Computed values

a K2NiF4-type Ba₂SnO₄(100) slab (8.3 Å thick film) was studied in hybrid DFT (HSE06), where its average nearest-neighbor distance equals 2.219 angstrom, its distance between the top and bottom atomic planes of the slab equals 6.703 angstrom and its shortest nearest-neighbor distance equals 2.010 angstrom. Within DFT (PBEsol), an intermetallic PtCu₅Zn₆(001) slab [Immm] (11.5 Å thick film) is found to have a workfunction of 4.6 eV. A V_{F}⁰ center (4-fold site) in CsSrF₃ (cesium strontium fluoride) [P4/mbm] (40 atoms per supercell) was studied in DFT (r2SCAN), where its mean outward relaxation of the nearest neighbours around the defect equals -0.004 angstrom and its largest atomic shift in the host crystal equals 0.181 angstrom. A V_{Ge}⁰ center (next to 6 Pt and 1 Ru) in RuPt₄NiGe₄ (ruthenium platinum nickel germanide) [Amm2] (pure-element reservoirs, 30-atom supercell) was studied in PET-OMat-S (machine-learned potential), where its formation enthalpy equals 2.3 eV. LaRuPdSi₂ (lanthanum ruthenium palladium silicide) [I4̄m2] was studied in DFT (PBEsol) (remark: without LO-TO splitting), where its highest optical phonon frequency at Γ equals 361 cm^-1. InGa7Te2Se6 [P1] was studied in HSE06+D3(BJ), where its computed largest gap near E_F equals 1.019 eV and its computed electronic gap between occupied and empty levels equals 1.019 eV. Within hybrid DFT (HSE06), Ag substituting for Cu (site 1 of 4) in Cu9Sn2Sb [C2/m] (1 in 36) is found to have a ΔE_sub of 0.2 eV. Within DFT (r2SCAN), an Au_{Hg} center in K₂HgGeI₆ [R3] (sublattice concentration 1/4) is found to have a ΔE_sub of 1.4 eV. A (112̄0)-oriented surface of Ti₂In₂N (titanium indium nitride) [R3̄m] (9.4 Å thick film) was studied in DFT (r2SCAN), where its average nearest-neighbor distance equals 2.351 angstrom, its distance between the top and bottom atomic planes of the slab equals 8.172 angstrom and its shortest nearest-neighbor distance equals 1.935 angstrom. Within hybrid DFT (HSE06), a (112̄0)-oriented surface of SrRuGe₃ (strontium ruthenium germanide) [P6₃/mmc] (12.3 Å thick film) (remark: doubtful: it includes the strain energy of another functional's geometry) is found to have a surface energy per unit area of 1.2 J/m^2. Within DFT (r2SCAN), a (0001)-oriented surface of La₂O₃ (lanthanum oxide) [R3̄c] (5.1 Å thick film) is found to have an electron affinity χ of 0.7 eV. In experiments on La2O3 (P-3m1), the electron affinity is 1.9 eV. a hexagonal perovskite BaNiO₃(112̄0) slab (5.6 Å thick film) was studied in DFT (PBEsol), where its surface energy per unit area equals 0.9 J/m^2. A Ti_{Sc} center in intermetallic LaScAl₂ [Fm3̄m] (sublattice concentration 1/8) was studied in r2SCAN+rVV10 (remark: doubtful), where its ΔE_sub equals 1.1 eV. Within HSE03, an intermetallic PdNiSn₄(010) slab [P2₁/c] (13.9 Å thick film) is found to have a computed E_gap of 0.0 eV. Within HSE06+BSE, CsKO8Br2 [R-3m] is found to have an electron–hole binding energy of the lowest direct excitonic state of 3.433 eV and a lowest dipole-allowed exciton energy of 4.434 eV. Ga₃Al₂B₃P₈ [P222] was studied in hybrid DFT (HSE06), where its computed largest gap near E_F equals 1.563 eV and its computed electronic gap between occupied and empty levels equals 1.563 eV. Ta₄Te₇S [Pm] was studied in rev-vdW-DF2, where its average distance from S to its 3 nearest neighbors equals 2.464 angstrom and its average distance from Te to its 3 nearest neighbors equals 2.804 angstrom. Within hybrid DFT (HSE06), KNaPdSe₂ (potassium sodium palladium selenide) [Cmc2₁] is found to have a computed largest gap near E_F of 1.835 eV and a computed electronic gap between occupied and empty levels of 1.835 eV. Within HSEsol+SOC, AgVF₆ (silver vanadium fluoride) [C2/m] is found to have a computed minimum direct band gap of 2.067 eV. Within r2SCAN+SOC, the (110) surface of Hf2MoRu [P4/mmm] (11.4 Å film) is found to have a density of states N(E) averaged over approximately E_F ± 0.2 eV of 1.072 states/eV per atom. Within PBEsol+SOC, an intermetallic MnFe₄Ni₅(110) slab [P4/m] (3.9 Å thick film) is found to have a net spin moment of 1.8 μB/atom. Within DFT (PBEsol), Mn₂Fe₃Ge₃ (manganese iron germanide) [R3̄m] (remark: doubtful) is found to have a polycrystalline transverse sound velocity of 3.606 km s⁻¹ and a θ_D from elastic constants of 532.7 K. intermetallic CoCu₆Al [P4/mmm] was studied in DFT (r2SCAN), where its a equals 3.623 angstrom and its c lattice constant equals 7.168 angstrom. Within DFT (PBEsol), Cr₄CuTe₈ (chromium copper telluride) [F4̄3m] is found to have a density of states N(E) averaged over approximately E_F ± 0.4 eV of 0.394 states/eV per atom, a near-E_F spin polarization of 36.12 % and a maximum spin magnetic moment on a single atom of 2.750 μ_B. Within BEEF-vdW, a EuCuOSe(100) slab [P4/nmm] (3.9 Å thick film) is found to have a net spin moment of 1.6 μB/atom. Mn₂Fe₂PdPt₅Ni₆ [Fmm2] was studied in DFT (PBEsol), where its V/N equals 13 Å³ per atom. Within DFT (PBEsol), a RbSbTe₂(112̄0) slab [R3m] (8.9 Å thick film) is found to have an electron affinity χ of 2.9 eV. an intermetallic Ti₂FeIr(110) slab [Fm3̄m] (6.4 Å thick film) was studied in DFT (r2SCAN) (remark: doubtful), where its workfunction equals 4.4 eV. Within DFT (PBEsol), Ag substituting for Cu (site 1 of 3) in Ru2Co3Cu5 [P-6m2] (6.67% Ag) is found to have an a of 2.573 angstrom, a c lattice constant of 20.45 angstrom, an avg. dopant–NN distance (12 neighbors) of 2.593 angstrom and a relative change in volume per atom of 1.475 %. Within DFT (r2SCAN), intermetallic Nb₅IrRh₄ [P4/mmm] is found to have a V/N of 16 Å³ per atom. An Ag_{Cu} center (4-fold site) in Ca₂MgCu₃As₄ (calcium magnesium copper arsenide) [C222] (sublattice concentration 1/9) was studied in PET-OMat-S (machine-learned potential), where its ΔE_sub equals -0.1 eV. Within hybrid DFT (HSE06), intermetallic YHfNi₂Al₄ [Amm2] is found to have a computed E_gap of 0.0 eV.